Calculated properties

crystal; space group; theory; result
BaCo4Sb2O12; I4/m; r2SCAN+U; "basal-plane hole effective mass 10 m0; m*_h,∥c 24 m0"
SiSeS; C2/m; r2SCAN+rVV10 shifted to the HSE06 gap; "refractive index for 589 nm light polarised at an angle of 19° to the a-axis 2.09; n (λ = 589 nm, E at 49° to c) 2.25; real part of the refractive index for E ∥ b at 589 nm 2.41"